First-principles data

We ran r²SCAN on BiIr2SbScTa [I-4, #82] and found that its B0 is 156 GPa.
When Hf3ZrO8 [P1] is calculated with r²SCAN, the B0 is 201 GPa.
We ran r²SCAN+U on HfO50W24 [P3, #143] and found that its B0 is 246 GPa.
We ran r²SCAN on La4O13PbSi3 [P63, #173] and found that its B0 is 124 GPa.